First-principles data

AgBi2S3F [P21/m] / PBEsol+D3 / calculated minimum direct band gap 0.825 eV
MgCdCu3Sn [P63mc] / PET-OMAD-S (machine-learned potential) / single-crystal elastic constant C44 21.59 GPa / ν (Hill average) 0.355 / polycrystalline longitudinal sound velocity 4.158 km s⁻¹ / S-wave velocity of the polycrystalline material 1.971 km s⁻¹ / Debye temperature derived from elastic moduli 262.8 K
BeO [P42/mnm], -3% uniaxial strain along [100] / DFT (PBEsol) / calculated minimum direct band gap 7.183 eV; vs lab value: unstrained BeO (P63mc): band gap = 10.5 eV
CsIn4I5 [R-3m] / HSE06 hybrid DFT / calculated band gap 2.16 eV
KInP2S7 [C2], under an applied pressure of 2 GPa / DFT (PBEsol) / average electron effective mass 1.02 m₀
Mo3VS2Se6 [Pm], +1.2% biaxial strain in the (001) plane / r²SCAN+D3(BJ) / unit-cell parameter a 5.738 Å / length of lattice vector b 3.308 Å / c-axis length 12.61 Å / calculated density 6.081 g cm⁻³ / average nearest-neighbor distance ⟨dNN⟩ 2.473 Å / minimum first-shell distance around V 2.469 Å
zircon-type HfSiO4, +0.5% biaxial strain parallel to (001) / MACE-MPA-0 (machine-learned potential) / E(ε) − E(0) 0.648 meV per atom / average in-plane stress (tensile positive) 1.854 GPa
C28H32CdO9 [C2], at 1.5 GPa / HSE06+D3(BJ) / calculated minimum direct band gap 3.686 eV
Sr2CoGe [R3m], [0001] axis strained uniaxially by +2% / r2SCAN meta-GGA / unit-cell parameter a 4.143 Å / c-axis length 25.32 Å / calculated density 4.060 g cm⁻³ / average nearest-neighbor distance ⟨dNN⟩ 2.791 Å / minimum first-shell distance around Sr 3.189 Å / maximum distance from Sr to its first-shell neighbors 3.191 Å
Mg2RuH6 [Fm-3m], [111] axis strained uniaxially by +1% / DFT (PBEsol) / calculated band gap 2.99 eV
A15 Cr3Rh, -0.5% biaxial strain parallel to (001) / SevenNet-l3i5 (machine-learned potential) / E(ε) − E(0) 0.893 meV per atom / average in-plane stress (tensile positive) -2.335 GPa
Y6In2O [Fm-3m] / DFT-LDA / calculated band gap 0.00 eV